Calculated properties

compound	space group	method	result	experiment
Dy3CS2	C2/m	r2SCAN	mass density 7.98 g/cm³; energy above the lowest-energy combination of other phases -24 meV atom⁻¹; DOS(EF) 0.25 per eV per atom	-
O3-CrNaO2	R-3m	r2SCAN+U	mass density 4.37 g/cm³; energy above the lowest-energy combination of other phases -162 meV atom⁻¹	-
ordered Sn0.25Si0.75O2	Immm	r2SCAN	mass density 5.17 g/cm³; energy above the lowest-energy combination of other phases 239 meV atom⁻¹; E_coh 5.79 eV per atom	-
chrysoberyl-type Cr2BeO4	-	r2SCAN+U	mass density 4.63 g/cm³; energy above the lowest-energy combination of other phases -15 meV atom⁻¹	density 4420 kg/m³
CoMn2B2	P4/mbm	r2SCAN	mass density 6.97 g/cm³; energy above the lowest-energy combination of other phases 9 meV atom⁻¹; E_coh 5.12 eV per atom; DOS(EF) 0.34 per eV per atom	-
AlS	P6_3/mmc	r2SCAN+rVV10	mass density 2.25 g/cm³; energy above the lowest-energy combination of other phases 41 meV atom⁻¹; E_coh 4.42 eV per atom	-
wurtzite-stannite ZnCu2SiSe4	-	r2SCAN	mass density 5.28 g/cm³; energy above the lowest-energy combination of other phases 2 meV atom⁻¹; E_coh 3.50 eV per atom	density 5.25 g/cm³ (orthorhombic, calculated from lattice parameters)
SnHf2Sc	P4/mmm	r2SCAN	mass density 9.94 g/cm³; energy above the lowest-energy combination of other phases 158 meV atom⁻¹; E_coh 5.28 eV per atom; DOS(EF) 1.21 per eV per atom	-
Cd3Ti4	I4/mmm	r2SCAN	mass density 6.79 g/cm³; energy above the lowest-energy combination of other phases 10 meV atom⁻¹; E_coh 3.20 eV per atom; DOS(EF) 0.59 per eV per atom	-
Ho5SiSe5	C2/m	r2SCAN	mass density 7.35 g/cm³; energy above the lowest-energy combination of other phases -18 meV atom⁻¹; DOS(EF) 0.19 per eV per atom	-
Al2MgSe4	R-3m	r2SCAN+rVV10	mass density 3.90 g/cm³; energy above the lowest-energy combination of other phases 23 meV atom⁻¹; E_coh 4.00 eV per atom	-
olivine-type Mg2SiS4	-	r2SCAN+rVV10	mass density 2.46 g/cm³; energy above the lowest-energy combination of other phases -46 meV atom⁻¹; E_coh 4.30 eV per atom	-
SnHgAg2TeSe3	P1	optB86b-vdW	mass density 6.31 g/cm³; energy above the lowest-energy combination of other phases 54 meV atom⁻¹	-
Ti	Fm-3m	r2SCAN	mass density 4.51 g/cm³; energy above the lowest-energy combination of other phases 86 meV atom⁻¹; DOS(EF) 1.38 per eV per atom	Ti (α, P63/mmc): density 4.505 g/cm³ (298 K, X-ray lattice constants)
ZrY2O5	C2/c	r2SCAN+rVV10	mass density 5.35 g/cm³; energy above the lowest-energy combination of other phases 86 meV atom⁻¹; E_coh 7.43 eV per atom	-
ordered CuIn0.5Al0.5S2	I-4	r2SCAN	mass density 4.18 g/cm³; energy above the lowest-energy combination of other phases 5 meV atom⁻¹; E_coh 3.99 eV per atom	-